rev-vdW-DF2 on r2SCAN+rVV10 geometries gives one Xe atom in SiO2 in the amorphous state (remark: not checked against measurements; a learned potential made the glass) a barrier to permeation (highest point of the easiest path through the glass, relative to the free gas, median over 5 cells) of 2.51 eV and a barrier to diffusion (highest point of the easiest path through the glass, relative to the lowest site, median over 5 cells) of 2.73 eV. PBE0-D3(BJ) on r2SCAN+rVV10 geometries predicts that one H2O molecule in porous OSG low-k dielectric (SiCOH) with Si:CH3 = 3:2 (represented by Si27C18O45H54) (at the bottleneck of one simulation cell, centered 1.65 Å from the nearest atom of the unperturbed glass, shortest guest–host contact H···H 2.36 Å) (remark: the same calculation in r2SCAN+rVV10 missed its lab check on average over such films; the glass is a bond-switching model; a lower path may be missing) has a barrier to permeation (highest point of the easiest path through the glass, relative to the free gas) of -0.23 eV and a barrier to diffusion (highest point of the easiest path through the glass, relative to the lowest site) of 0.16 eV.